Calculated properties

With rev-vdW-DF2, we obtain for the reaction (MeCp)* + O* → cyclo[C(CH2)CHCHCHCH]* + OH* on Ir(211) (remark: this method missed its lab check) an activation energy E$_{a}$ (reference: reactants adsorbed separately) of 1.42 eV.
Calculations on the reaction hfac* + NH3* → Hhfac* + NH2* on Ru(0001) (Hhfac: hexafluoroacetylacetone (enol), hfac: hexafluoroacetylacetonate) with rev-vdW-DF2 (remark: this method missed its lab check; a lower minimum lies just before the saddle) yield an activation energy E$_{a}$ (reference: reactants adsorbed separately) of 0.85 eV.
Calculations on the reaction MoO2(acac)2* + H* → MoO2(acac)* + Hacac* on Mo(110) precovered with 9.1 H per nm² (1.75 nm² cell, Hacac: acetylacetone (enol), acac: acetylacetonate) with rev-vdW-DF2 (remark: this method missed its lab check on clean surfaces' barriers; the barrier may be too high, as the path starts above the reactants' lowest state; the barrier may be too low, as DFT didn't follow the whole path; a lower path may have been missed; DFT didn't follow the whole path) yield an activation energy E$_{a}$ (reference: reactants adsorbed separately) of 2.18 eV.
With RPBE//rev-vdW-DF2, we obtain for the reaction hfac* + HI* → Hhfac* + I* on Rh(111) (Hhfac: hexafluoroacetylacetone (enol), hfac: hexafluoroacetylacetonate) (remark: a lower minimum lies just before the saddle) an activation energy E$_{a}$ (reference: reactants adsorbed separately) of 0.07 eV.
Calculations on the Al(CH$_{3}$)$_{2}$Cl* + ScBr$_{3}$* → Al(CH$_{3}$)$_{2}$BrCl* + ScBr$_{2}$* step on the (111) surface of Al$_{3}$Sc with mixed Al/Sc termination with r²SCAN+rVV10//rev-vdW-DF2 (remark: the same calculation in rev-vdW-DF2 missed its lab check; a lower path, on which other bonds change too, may exist; only an estimate, as no saddle converged) yield an activation energy E$_{a}$ (reference: reactants adsorbed separately) of 1.46 eV.
Calculations on the reaction TiCpCl3* + Al* → TiCpCl2* + AlCl* on Al-terminated Al3Ti(110) with rev-vdW-DF2 (remark: this method missed its lab check; a lower path, on which other bonds change too, may exist; a lower minimum lies just before the saddle) yield an activation energy E$_{a}$ (reference: reactants adsorbed separately) of 0.42 eV.